First-principles data

Task: estimate the HISS result for a vacancy on the hafnium sublattice (VHf) in m-HfO₂ (net spin moment: 1 μB for charge +1, 0 μB for charge 0) (remark: the same atoms are lower as another defect; the host also self-traps holes; such values missed their lab check).
Answer: E_abs for hole photoemission to the valence band from q = +1 (vertical) 2.85 eV